SevenNet-l3i5+D3(BJ) (machine-learned potential) gives Bi2 Ge2 O7 in Fd-3m, No. 227 an average volume per atom of 12.1 Å3/atom.